DFT results

Calculations on the (110) surface of CsRbAu2 in Amm2 (12.1 Å film) with revTPSS yield a valence band maximum below the vacuum level of 2.82 eV.
Calculations on a (110) slab of SnGe$_{2}$Se$_{2}$Te in Cmc2$_{1}$ (11.4 Å slab) with vdW-DF2 yield a valence band maximum below the vacuum level of 4.79 eV.
With r2SCAN, we obtain for Zn₃HgBeTe₅(100) surface in Imm2 (d_slab = 6.4 Å) a valence band maximum below the vacuum level of 5.15 eV.
Calculations on a (11-20) slab of ZnSe in R3m (6.0 Å slab) with HSE06 yield a valence band maximum below the vacuum level of 6.50 eV. In the lab, ZnSe (F-43m) shows an ionisation energy of 6.7 eV (sum of band gap and electron affinity).
Calculations on a (11-20) slab of ordered Ba$_{0.5}$Sr$_{0.5}$Cl$_{2}$ in R-3m (5.0 Å slab) with HSE06 yield a valence band maximum below the vacuum level of 7.51 eV.
Calculations on the (11-20) surface of SrAuP in P-6m2 (6.4 Å film) with HSE06 yield a valence band maximum below the vacuum level of 4.08 eV.
With HSE06, we obtain for the (010) surface of Sr2Zn3O5 in Immm (6.3 Å film) a valence band maximum below the vacuum level of 5.21 eV.
Calculations on a (110) slab of SrTiF$_{6}$ in Fm-3m (9.1 Å slab) with HSE06 yield a valence band maximum below the vacuum level of 9.50 eV.
Calculations on an atomically thin sheet of ordered ScSbSe$_{1.5}$Te$_{1.5}$ in Cm (2-layer-thick film) with HSEsol+SOC (remark: doubtful) yield a valence band maximum below the vacuum level of 4.23 eV.
Calculations on a (11-20) film of Ga4BP4Sb (about 8 Å thick (on the ordered crystal's own axes), with As for the outermost P) with WC yield a valence band maximum below the vacuum level of 4.68 eV.
Calculations on a (100) slab of YMoN$_{3}$ in Ama2 (7.4 Å slab) with TASK yield a valence band maximum below the vacuum level of 4.29 eV.
With WC, we obtain for a (010) slab of K$_{2}$HgCl$_{4}$ in C2/m (10.4 Å slab) a valence band maximum below the vacuum level of 7.10 eV.